First-principles data

compound, symmetry, theory, result
rhombohedral thorium tantalum chloride (ThTa6Cl18), R-3, r2SCAN+rVV10, Th 6d orbital occupancy per atom 1.9; Th 5f orbital occupancy per atom 0.6; centre of gravity of the occupied Th 5f states with respect to the top of the valence band -4.14 eV; Ta 5d orbital occupancy per atom 3.6; centre of gravity of the occupied Ta 5d states with respect to the top of the valence band -3.38 eV; Cl 3p orbital occupancy per atom 5.3
orthorhombic intermetallic Sr3Ir2Sn2, Pbcm, r2SCAN meta-GGA, Ir 5d orbital occupancy per atom 8.5; normalized first moment of the occupied Ir 5d projected density of states about E_F -1.93 eV; Sn 5s orbital occupancy per atom 1.6; normalized first moment of the occupied Sn 5s projected density of states about E_F -7.49 eV; Sn 5p orbital occupancy per atom 3.4; normalized first moment of the occupied Sn 5p projected density of states about E_F -2.29 eV
orthorhombic Ag2ClF, Cmce, r2SCAN meta-GGA, Ag 4d orbital occupancy per atom 9.9; centre of gravity of the occupied Ag 4d states with respect to the top of the valence band -2.08 eV; Cl 3p orbital occupancy per atom 5.5; centre of gravity of the occupied Cl 3p states with respect to the top of the valence band -3.45 eV; F 2p orbital occupancy per atom 5.7; centre of gravity of the occupied F 2p states with respect to the top of the valence band -3.74 eV
W2IrPt, Pmm2, r2SCAN meta-GGA, W 5d orbital occupancy per atom 5.0; normalized first moment of the occupied W 5d projected density of states about E_F -3.06 eV; Ir 5d orbital occupancy per atom 7.8; normalized first moment of the occupied Ir 5d projected density of states about E_F -3.61 eV; Pt 5d orbital occupancy per atom 8.7; normalized first moment of the occupied Pt 5d projected density of states about E_F -4.76 eV
CrPTeS3, C2/m, r2SCAN+rVV10, Cr 3d orbital occupancy per atom 4.8; centre of gravity of the occupied Cr 3d states with respect to the top of the valence band -2.10 eV; P 3p orbital occupancy per atom 2.9; Te 5s orbital occupancy per atom 1.8; centre of gravity of the occupied Te 5s states with respect to the top of the valence band -10.85 eV; Te 5p orbital occupancy per atom 4.2
C3H8N10O4, P-1, r2SCAN+rVV10, N 2p orbital occupancy per atom 3.2; centre of gravity of the occupied N 2p states with respect to the top of the valence band -4.73 eV
monoclinic NH4Zn(HPO4)(H2PO4), P2_1/c, r2SCAN+rVV10, P 3p orbital occupancy per atom 1.1; centre of gravity of the occupied P 3p states with respect to the top of the valence band -5.13 eV; O 2p orbital occupancy per atom 5.1; centre of gravity of the occupied O 2p states with respect to the top of the valence band -2.88 eV
triclinic bismuth chromium oxide (Bi14CrO24), P1, r2SCAN meta-GGA, Bi 6s orbital occupancy per atom 1.7; centre of gravity of the occupied Bi 6s states with respect to the top of the valence band -8.00 eV; Bi 6p orbital occupancy per atom 1.4; centre of gravity of the occupied Bi 6p states with respect to the top of the valence band -3.23 eV; Cr 3d orbital occupancy per atom 3.9; centre of gravity of the occupied Cr 3d states with respect to the top of the valence band -4.30 eV
monoclinic intermetallic Mg2NiGa6, C2/m, r2SCAN meta-GGA, Ni 3d orbital occupancy per atom 8.9; normalized first moment of the occupied Ni 3d projected density of states about E_F -2.15 eV; Ga 4s orbital occupancy per atom 1.1; normalized first moment of the occupied Ga 4s projected density of states about E_F -6.46 eV; Ga 4p orbital occupancy per atom 2.4; normalized first moment of the occupied Ga 4p projected density of states about E_F -4.02 eV
tetragonal intermetallic LaGa5, I4/mmm, r2SCAN meta-GGA, La 5d orbital occupancy per atom 2.2; normalized first moment of the occupied La 5d projected density of states about E_F -2.72 eV; La 4f orbital occupancy per atom 0.2; normalized first moment of the occupied La 4f projected density of states about E_F -1.69 eV; Ga 4s orbital occupancy per atom 1.0; normalized first moment of the occupied Ga 4s projected density of states about E_F -6.90 eV
tetragonal intermetallic Hf4MnIn3, P4/mmm, r2SCAN meta-GGA, Hf 5d orbital occupancy per atom 3.1; normalized first moment of the occupied Hf 5d projected density of states about E_F -1.81 eV; Mn 3d orbital occupancy per atom 5.5; normalized first moment of the occupied Mn 3d projected density of states about E_F -2.70 eV; In 5s orbital occupancy per atom 1.0; normalized first moment of the occupied In 5s projected density of states about E_F -6.32 eV
tetragonal intermetallic LaAg3Zn, I4mm, r2SCAN meta-GGA, La 5d orbital occupancy per atom 2.4; normalized first moment of the occupied La 5d projected density of states about E_F -2.08 eV; La 4f orbital occupancy per atom 0.2; normalized first moment of the occupied La 4f projected density of states about E_F -1.70 eV; Ag 4d orbital occupancy per atom 9.8; normalized first moment of the occupied Ag 4d projected density of states about E_F -5.01 eV